DFT results

glassy Zr2Al2O7, reaction Al-O + H2 → Al-H + H-O of one molecule with one Al-O bond, at one 1.81 Å bond picked for a low product, with the attacked Al bonded to 5 O, and the leaving O to 2 Al and 1 Zr at angles of 104° and 136° to the bond, before the molecule comes by r2SCAN+rVV10 (remark: a learned potential made the glass) -> net Bader charge of the aluminum atom under attack 2.50 e, net atomic charge of the leaving O from Bader analysis -1.57 e
glassy LaAlO3, reaction Al-O + NH3 → Al-NH2 + H-O of one molecule with one Al-O bond, at one 1.78 Å bond picked for a low transition state and for a low product, with the attacked Al bonded to 4 O, and the leaving O to 3 Al and 1 La at angles of 91°, 92° and 175° to the bond, in the product by r2SCAN+rVV10 (remark: a learned potential made the glass; other bonds change too) -> net Bader charge of the aluminum atom under attack 2.47 e, net atomic charge of the leaving O from Bader analysis -1.54 e, Bader charge on the N atom of the molecule -1.66 e, Bader charge of the transferred hydrogen 0.64 e